Calculated properties

formula, space group, system, functional, remark, result
Mg2CdZnO4, Amm2, -, GGA-PBE, doubtful, directionally averaged hole effective mass (harmonic mean) 2.487 m_0
SnGeSi10, Pm, -, revPBE, doubtful: the gap is so narrow that the bands may be inverted, directionally averaged hole effective mass (harmonic mean) 0.252 m_0
rhombohedral ordered GaTe0.5Se0.5, R3m, "freestanding sheet, thickness 1 layer", PBE+D3(BJ), -, directionally averaged hole effective mass (harmonic mean) 0.189 m_0
Sb2Cl3I3, P31m, -, revPBE+D3(BJ), doubtful, directionally averaged hole effective mass (harmonic mean) 1.897 m_0
Ba2SrCaTi4O12, Imm2, -, GGA-PBE, -, directionally averaged hole effective mass (harmonic mean) 1.198 m_0
HfMoO5, Pmc21, -, PBE+U, doubtful, directionally averaged hole effective mass (harmonic mean) 2.674 m_0
monoclinic ordered Sc0.4In0.2Ga0.4N, Cm, -, vdW-DF-cx, -, directionally averaged hole effective mass (harmonic mean) 0.492 m_0
monoclinic MoSeS, C2/m, -, DFT-LDA, -, directionally averaged hole effective mass (harmonic mean) 0.795 m_0
Na6AsPS4Se4, P1, -, DFT-LDA, -, directionally averaged hole effective mass (harmonic mean) 0.822 m_0
RbAgIn2Br8, P-1, -, r2SCAN meta-GGA, doubtful, directionally averaged hole effective mass (harmonic mean) 1.766 m_0
2H-WTe2, -, -, rVV10, doubtful, directionally averaged hole effective mass (harmonic mean) 1.248 m_0
cubic ordered Ba0.75Sr0.25F2, Pm-3m, -, DFT-LDA, -, directionally averaged hole effective mass (harmonic mean) 2.898 m_0; Hill-averaged shear modulus G_H 30.53 GPa; isotropic Young's modulus in the Voigt–Reuss–Hill (VRH) scheme 81.15 GPa; highest Gamma-point phonon wavenumber of the calculated cell 346.2 cm⁻¹; ν_VRH 0.329; longitudinal wave velocity of the polycrystalline aggregate 4.843 km s⁻¹
monoclinic HfSSe, C2/m, -, r²SCAN+D3(BJ), -, directionally averaged hole effective mass (harmonic mean) 0.316 m_0
tetragonal AuBr, P4_2/ncm, "freestanding sheet, thickness 1 layer", rev-vdW-DF2, doubtful, directionally averaged hole effective mass (harmonic mean) 0.529 m_0
monoclinic In2GaSc3N6, Pm, -, RPBE, doubtful, directionally averaged hole effective mass (harmonic mean) 0.664 m_0
ZrSiGeO6, P2, -, GGA-PBEsol, doubtful, directionally averaged hole effective mass (harmonic mean) 2.598 m_0
rhombohedral AgCu3O2, R-3m, -, GGA-PBEsol, -, directionally averaged hole effective mass (harmonic mean) 0.486 m_0; Hill-averaged shear modulus G_H 10.64 GPa; isotropic Young's modulus in the Voigt–Reuss–Hill (VRH) scheme 30.68 GPa; highest Gamma-point phonon wavenumber of the calculated cell 626.3 cm⁻¹; ν_VRH 0.442; longitudinal wave velocity of the polycrystalline aggregate 3.932 km s⁻¹
InGaSe2, P3m1, "sheet, 2 layers", r²SCAN+D3(BJ), -, directionally averaged hole effective mass (harmonic mean) 1.915 m_0
trigonal Mg3S2Te, P31m, -, GGA-PBEsol, doubtful, directionally averaged hole effective mass (harmonic mean) 0.982 m_0
triclinic ordered TiSn0.5Ge0.5O4, P-1, -, SCAN, -, directionally averaged hole effective mass (harmonic mean) 1.845 m_0
orthorhombic ordered W0.5Mo0.5Te2, Pmma, -, GGA-PBEsol, doubtful, directionally averaged hole effective mass (harmonic mean) 1.330 m_0
monoclinic InBiSe3, P2_1/m, -, PBEsol+D3, -, directionally averaged hole effective mass (harmonic mean) 0.322 m_0
orthorhombic ordered W0.75Mo0.25S2, Imm2, -, r2SCAN meta-GGA, -, directionally averaged hole effective mass (harmonic mean) 0.629 m_0
trigonal Al3Ga3As3SbP2, P31m, -, GGA-PBEsol, -, directionally averaged hole effective mass (harmonic mean) 0.232 m_0; Hill-averaged shear modulus G_H 40.46 GPa; isotropic Young's modulus in the Voigt–Reuss–Hill (VRH) scheme 102.3 GPa; highest Gamma-point phonon wavenumber of the calculated cell 403.6 cm⁻¹; mixing energy relative to GaAlAsSb and GaAlAsP in the P3m1 structure -6.563 meV/atom; ν_VRH 0.264
trigonal ordered SnSe1.75S0.25, P3m1, -, r²SCAN+rVV10, -, directionally averaged hole effective mass (harmonic mean) 0.569 m_0; mixing energy relative to SnS2 and SnSe2 in the P-3m1 structure 3.307 meV/atom
monoclinic Cs3P2Br7Cl2, Cm, -, GGA-PBEsol, -, directionally averaged hole effective mass (harmonic mean) 1.049 m_0; mixing energy relative to Cs3P2Cl9 and Cs3P2Br9 in the P-3m1 structure 3.716 meV/atom
monoclinic BiSbSe3, C2/m, "freestanding sheet, 2L", revPBE+D3(BJ), -, directionally averaged hole effective mass (harmonic mean) 2.066 m_0
monoclinic Al2GaIn3N6, Cm, -, r2SCAN meta-GGA, -, directionally averaged hole effective mass (harmonic mean) 0.493 m_0
rhombohedral ordered LaAl0.75Ga0.25O3, R-3, -, PBE+D3, -, directionally averaged hole effective mass (harmonic mean) 1.673 m_0
hexagonal PbBr2, P6_3mc, "freestanding sheet, 2L", rVV10, doubtful, directionally averaged hole effective mass (harmonic mean) 1.821 m_0
monoclinic ordered Sn0.25Ge0.25Si0.5O2, Pm, -, PBEsol+D3(BJ), -, directionally averaged hole effective mass (harmonic mean) 1.548 m_0
Tl2AlInSe4, I-42m, -, rev-vdW-DF2, -, directionally averaged hole effective mass (harmonic mean) 0.544 m_0; Hill-averaged shear modulus G_H 14.44 GPa; isotropic Young's modulus in the Voigt–Reuss–Hill (VRH) scheme 37.28 GPa; highest Gamma-point phonon wavenumber of the calculated cell 337.9 cm⁻¹; ν_VRH 0.291; longitudinal wave velocity of the polycrystalline aggregate 2.754 km s⁻¹